Computed values

We ran DFT (r2SCAN) on B on Si's site next to N on Si's site in diamond cubic Si (Fd-3m) (charge 0) (remark: such values missed their lab check; one k-point can split like atoms by about 0.3 eV; the frozen core may make Si's shifts 10 to 20% too large) and found that its mean initial-state Si 2p binding energy shift of 3 atoms at 2.7 Å from the defect centre, relative to the pristine crystal is 0.87 eV, its mean initial-state Si 2p binding energy shift of 3 atoms at 2.8 Å from the defect centre, relative to the pristine crystal is -0.05 eV, its mean initial-state Si 2p binding energy shift of 5 atoms at 3.9 Å from the defect centre, relative to the pristine crystal is 0.11 eV, its mean Si 2p BE shift vs. defect-free bulk in the initial-state approximation (3 atoms 4.9 Å from the defect centre, lower-valued of 2 groups at this distance) is -0.10 eV and its mean Si 2p BE shift vs. defect-free bulk in the initial-state approximation (3 atoms 4.9 Å from the defect centre, higher-valued of 2 groups at this distance) is 0.01 eV.